ordered Mg<sub>0.125</sub>Zn<sub>0.875</sub>Se [F-43m], Mg-site P, ordered alloy by DFT (r2SCAN) => nearest-neighbour distance d<sub>NN</sub> of P (neighbour: Se), charge +2 2.37 Å, displacement of P from the lattice site in charge state +2 0.01 Å, nearest-neighbour distance d<sub>NN</sub> of P (neighbour: Se), charge +1 2.42 Å, displacement of P from the lattice site in charge state +1 0.10 Å, nearest-neighbour distance d<sub>NN</sub> of P (neighbour: Se), charge 0 2.50 Å, displacement of P from the lattice site in charge state 0 0.88 Å